DFT results

formula & theory & remark & Co-C distance in the transition state (breaking bond) [Å] & magnitude of the transition state's imaginary frequency (rigid slab) [cm-1] & net Bader charge on the adsorbate in the transition state [e] & zero-point correction to the forward barrier [eV] \\
\hline
splitting of Co(CH₂CHCH₂)(CO)* into Co(CH₂CHCH₂)* + CO* on the mixed aluminum/cobalt-terminated CoAl(110) surface & rev-vdW-DF2 & the program warned about an electronic state & 2.59 & 40 & -1.40 & -0.05 \\
splitting of Co(CO)₃* into Co(CO)₂* + CO* on the mixed cobalt/silicon-terminated CoSi₂(110) surface & rev-vdW-DF2 & - & 2.16 & 95 & -0.33 & -0.02 \\
splitting of Co(CH₂CHCH₂)(CO)* into Co(CH₂CHCH₂)* + CO* on the mixed cobalt/silicon-terminated CoSi(100) surface & rev-vdW-DF2 & - & 2.37 & 121 & -0.46 & 0.03 \\